First-principles data

Task: estimate the DFT (r2SCAN) result for Y4In5Se3 (C2/m).
Answer: density 6.395 g/cm³, mean distance to the nearest neighbour 2.930 Å, lattice constant a 14.31 Å, lattice constant b 4.892 Å, lattice constant c 9.712 Å and β of the conventional cell 117.0 °